Computed values

Task: estimate the PET-OMat-S (machine-learned potential) result for Ta₅ZrCN₂ (space group P3m1, no. 156).
Answer: elastic constant C44 94.68 GPa, νH 0.306, longitudinal acoustic velocity (polycrystalline average) 5.159 km/s, shear sound speed (polycrystalline) 2.728 km/s and elastic Debye temperature θD 376.2 K

Q: What does PET-OMAD-S (machine-learned potential) give for GeHfO₃ (space group R3m, no. 160)?
A: The elastic constant C44 is 43.15 GPa, the νH is 0.329, the longitudinal acoustic velocity (polycrystalline average) is 5.146 km/s, the shear sound speed (polycrystalline) is 2.598 km/s and the elastic Debye temperature θD is 361.3 K.

Task: estimate the PET-MAD-S 1.6 (machine-learned potential) result for In₂Ga₂PSb₃ (space group P3m1, no. 156).
Answer: elastic constant C44 21.76 GPa, νH 0.272, Vickers hardness predicted by an empirical model 4.019 GPa, longitudinal acoustic velocity (polycrystalline average) 3.971 km/s, shear sound speed (polycrystalline) 2.223 km/s and elastic Debye temperature θD 238.4 K

Task: estimate the DFT (PBEsol) result for TiSiO₄ (titanium orthosilicate) (space group I4₁/amd, no. 141).
Answer: elastic constant C44 112.4 GPa, max. Γ phonon freq. (computed cell) 1017 cm^-1, νH 0.305, longitudinal acoustic velocity (polycrystalline average) 9.752 km/s, shear sound speed (polycrystalline) 5.170 km/s and elastic Debye temperature θD 806.8 K

Q: What does PET-OMAD-S (machine-learned potential) give for MgCdZn2Te4 (space group I-42m)?
A: The elastic constant C44 is 22.62 GPa, the νH is 0.320, the longitudinal acoustic velocity (polycrystalline average) is 3.517 km/s, the shear sound speed (polycrystalline) is 1.811 km/s and the elastic Debye temperature θD is 192.7 K.

Task: estimate the PET-OMAD-S (machine-learned potential) result for CaRu₂P₂ (space group I4/mmm, no. 139).
Answer: elastic constant C44 72.54 GPa, max. Γ phonon freq. (computed cell) 408.8 cm^-1, νH 0.212, longitudinal acoustic velocity (polycrystalline average) 5.844 km/s, shear sound speed (polycrystalline) 3.531 km/s and elastic Debye temperature θD 464.8 K

Task: estimate the PET-OMAD-S (machine-learned potential) result for TaRuC (space group P-62m).
Answer: elastic constant C44 137.0 GPa, νH 0.334, longitudinal acoustic velocity (polycrystalline average) 5.900 km/s, shear sound speed (polycrystalline) 2.943 km/s and elastic Debye temperature θD 434.7 K

Task: estimate the MACE-MPA-0 (machine-learned potential) result for ScPtPd₂ (space group P4/mmm, no. 123).
Answer: elastic constant C44 82.38 GPa, νH 0.313, longitudinal acoustic velocity (polycrystalline average) 4.589 km/s, shear sound speed (polycrystalline) 2.394 km/s and elastic Debye temperature θD 314.2 K

Q: What does SevenNet-0 (machine-learned potential) give for hR24-tungsten triboride (space group R3̄m, no. 166)?
A: The elastic constant C44 is 112.1 GPa, the νH is 0.320, the longitudinal acoustic velocity (polycrystalline average) is 6.788 km/s, the shear sound speed (polycrystalline) is 3.490 km/s and the elastic Debye temperature θD is 552.6 K.

Task: estimate the SevenNet-0 (machine-learned potential) result for Zr3CuPd2Al3 (space group P-62m) (remark: doubtful: it relaxed to a cell whose proportions differ from the given one's by over 8%).
Answer: elastic constant C44 30.04 GPa, νH 0.435, longitudinal acoustic velocity (polycrystalline average) 4.769 km/s, shear sound speed (polycrystalline) 1.620 km/s and elastic Debye temperature θD 211.3 K

Task: estimate the PET-OMat-S (machine-learned potential) result for BaCaSi₄ (space group I4̄m2, no. 119).
Answer: elastic constant C44 32.19 GPa, νH 0.241, longitudinal acoustic velocity (polycrystalline average) 5.500 km/s, shear sound speed (polycrystalline) 3.212 km/s and elastic Debye temperature θD 370.6 K

Q: What does PET-OMAD-S+D3(BJ) (machine-learned potential) give for Zn₂GeSiP₄ (space group I4̄, no. 82)?
A: The elastic constant C44 is 66.50 GPa, the νH is 0.266, the longitudinal acoustic velocity (polycrystalline average) is 6.337 km/s, the shear sound speed (polycrystalline) is 3.578 km/s and the elastic Debye temperature θD is 446.7 K.